First-principles data

Calculations on Mo_Pd in C11b Ti2Pd (1 in every 9 substituted) with GGA-PBEsol yield a N(E) within ~0.4 eV of EF of 0.819 states/eV per atom. With r²SCAN, we obtain for Sr4Zn2N2AsP [Pm, monoclinic] a mean atomic volume of 22 Å³/atom. With HSE06, we obtain for a (0 1 0) slab of SrV2O6 [C2/m, monoclinic] (5.4 Å thick) a valence band maximum below the vacuum level of 7.5 eV. With LDA, we obtain for Se_O in zircon-type ScVO4 (1 in every 24 substituted) (remark: doubtful: it includes the strain energy of another functional's geometry) a substitution energy E_sub of 5.5 eV. With GGA-PBEsol, we obtain for a substitutional vanadium impurity at the Sn site in BaLa2SnO6 [P21/c, monoclinic] (1 in every 4 substituted) a substitution energy E_sub of -1.6 eV. Calculations on a (11-20) slab of V3WAl2C2 [P3m1, trigonal] (4.4 Å thick) with r²SCAN yield a mean nearest-neighbor separation of 2.122 angstrom, a geometric slab thickness excluding atomic radii of 3.045 angstrom and a shortest interatomic distance of 1.915 angstrom. Calculations on the (10-10) surface of Y6MnAs2 [P-62m] (13.5 Å film) with r²SCAN yield a surface energy σ of 0.8 J/m2. Calculations on a (11-20) slab of Ba2NiP [R3m, rhombohedral] (8.2 Å thick) with GGA-PBEsol yield a work function of 2.3 eV. With GGA-PBEsol, we obtain for Ag2SbAlS4 [P1, triclinic] a length of lattice vector a of 5.426 angstrom, a cell parameter along the b axis of 5.734 angstrom and a c-axis lattice parameter of 6.499 angstrom. With MACE-MPA-0 (machine-learned potential), we obtain for Pb_Al in ordered Sc0.25In0.5Al0.25N [R3m, rhombohedral] (1 in every 4 substituted) a substitution energy E_sub of 5.2 eV. Calculations on a (1 1 0) slab of ordered MgS0.5Se0.5 [I-42d, tetragonal] (10.2 Å thick) with GGA-PBEsol yield a valence band maximum below the vacuum level of 6.2 eV. With HSE06+D3, we obtain for Ag2TeI6 [R-3, rhombohedral] an elastic constant C44 of 3.19 GPa and a Poisson's ratio from the Hill-averaged bulk and shear moduli of 0.292.